Sr2In3As3 in P4mm, No. 99 by PET-OMat-S (machine-learned potential) -> Voigt–Reuss–Hill shear modulus 13.41 GPa, isotropic Young's modulus in the Voigt–Reuss–Hill (VRH) scheme 34.42 GPa, second-order elastic constant C11 48.53 GPa, second-order elastic constant C12 19.44 GPa, second-order elastic constant C13 18.39 GPa, second-order elastic constant C33 33.08 GPa
VC in Fm-3m, No. 225, at the lattice parameters of TiC by PET-OMat-S (machine-learned potential) -> Voigt–Reuss–Hill shear modulus 136.4 GPa, isotropic Young's modulus in the Voigt–Reuss–Hill (VRH) scheme 324.9 GPa, second-order elastic constant C11 316.7 GPa, second-order elastic constant C12 104.4 GPa, second-order elastic constant C44 161.3 GPa, Poisson's ratio (Hill) 0.191 [lab value: unstrained VC (Fm-3m): shear modulus = 159 GPa, Young's modulus = 434 GPa (ceramic, 298 K, self-bonded sintered compact); unstrained VC (cubic, Fm-3m): Poisson's ratio = 0.22]